DFT results

Si(100)-(2×1), with one Cl on each dimer atom, etch step (*Si)2SiCl2 + HF(g) → (*Si)SiCl2F + *SiH (HF breaking the Si-Si back bond; once the site has reacted with 1 Cl2), 1.18 nm² cell; transition-state theory on HSE06-D3(BJ)//r2SCAN+rVV10 with a ωB97M-V cluster correction (remark: r2SCAN+rVV10 missed its lab check on barriers; includes the strain of a crowded layer); base-10 logarithm of the reaction rate in s⁻¹ per unoccupied site, starting from the gaseous reactant at 1 Torr and 25 °C: -16.4; base-10 logarithm of the reaction rate in s⁻¹ per unoccupied site, starting from the gaseous reactant at 1 Torr and 250 °C: -8.3; base-10 logarithm of the reaction rate in s⁻¹ per unoccupied site, starting from the gaseous reactant at 1 Torr and 600 °C: -3.9; log base 10 of the per-second reaction rate constant of the adsorbed species at 25 °C: -9.6
amorphous SiO2 with an OH coverage of 4.1 nm⁻², etch step (*O)2SiF(OH) + HF(g) → (*O)2SiF2 + H2O(g) (HF replacing OH), at a site where one Si atom starts bonded to F at 1.59, O at 1.59, O at 1.61, O at 1.63 Å, 1.45 nm² cell; transition-state theory on rev-vdW-DF2//r2SCAN+rVV10 (remark: r2SCAN+rVV10 missed its lab check on barriers; one patch of a glass that a learned potential made; one site of one small amorphous model; the reference surface relaxed to a lower form; the surface is metastable, as it has a lower form); log10 of the rate per vacant site in s⁻¹ for barrier crossing from the gas phase, 1 Torr and 25 °C: -4.1; log10 of the rate per vacant site in s⁻¹ for barrier crossing from the gas phase, 1 Torr and 250 °C: -1.4; log10 of the rate per vacant site in s⁻¹ for barrier crossing from the gas phase, 1 Torr and 600 °C: 0.1; log10 of the kinetic constant in s⁻¹ for the adsorbed molecule passing over the barrier at 25 °C: -1.4; log10 of the kinetic constant in s⁻¹ for the adsorbed molecule passing over the barrier at 250 °C: 4.3; log10 of the kinetic constant in s⁻¹ for the adsorbed molecule passing over the barrier at 600 °C: 7.3